Simulation summary

crystal & case & theory & remark & result \\
\hline
m-Hf0.5Zr0.5O2 (111) slab in vacuum (P21/c, 5 cation layers) & Hf and Zr in alternate planes, with 2 × (O replaced by 2 F) on each face per 49 Å² cell & r2SCAN+rVV10 & not checked against measurements & average bond length of 4-fold coordinated O at the surface with the higher vacuum level 2.19 angstrom; average Bader charge of O bonded to 4 cations at the surface with the higher vacuum level -1.35 e \\
a free-standing (001) film of 6 cation layers cut from monoclinic (P21/c) ZrO2 & with 1 × (O replaced by NH) on each face per 27 Å² cell & r2SCAN+rVV10 & not checked against measurements & average metal–oxygen bond distance for surface O bonded to 4 cations 2.24 angstrom; average Bader charge of surface O_4c -1.38 e \\
free-standing (111) slab of polar orthorhombic (Pca21) HfO2 with 2 cation layers & polar axis c, with 1 × (F⁻ added on the positive face and O replaced by F on the negative face) per 45 Å² cell & r2SCAN+rVV10 & not checked against measurements & mean bond distance from O to its 4 nearest-neighbor cations at the surface the polarization points away from 2.18 angstrom; average Bader charge of 4-fold cation-coordinated oxygen at the negatively polarized surface -1.32 e \\
a free-standing (001) film of 6 cation layers cut from β (C2/m) Ga2O3 & indexed on a 12.2 × 3.0 × 5.8 Å cell, 2×1 cell, with 2 NH3 taken up on each face per 37 Å² cell & r2SCAN+rVV10 & not checked against measurements; sensitive to the arrangement of H & average bond length of 4-fold coordinated O at the surface with the higher vacuum level 2.01 angstrom; average Bader charge of O bonded to 4 cations at the surface with the higher vacuum level -1.32 e; mean bond length of OH with 1 nearest-neighbour cation at the face of higher vacuum energy 1.83 angstrom; average OH Bader charge on the termination with the higher vacuum level (species bound to 1 cation) -0.68 e; mean bond length of OH with 2 nearest-neighbour cations at the face of higher vacuum energy 1.95 angstrom; average Bader charge of OH bonded to 2 cations on the surface with the higher vacuum level -0.69 e \\